Computed values

Calculations on Lu₄Hf₃O₁₂ [P1̄] with PBE0 yield an average volume per atom of 12.6 Å³ per atom.

Calculations on ThCoSi [P6₃/mmc] with r²SCAN yield an average volume per atom of 19.3 Å³ per atom.